Within r²SCAN+U+rVV10, K2AgFeCl6 [P21/c] is found to have a number of electrons in occupied 3p states per K atom of 6.0, a centroid of the occupied K 3p PDOS (E_VBM = 0) of -12.28 eV, a number of electrons in occupied 4d states per Ag atom of 9.9, a centroid of the occupied Ag 4d PDOS (E_VBM = 0) of -2.12 eV, a number of electrons in occupied 3d states per Fe atom of 5.8 and a centroid of the occupied Fe 3d PDOS (E_VBM = 0) of -6.54 eV.
Within r²SCAN, ZrPd3Al2 [P4/mmm] is found to have a heat of formation of -0.8 eV atom⁻¹.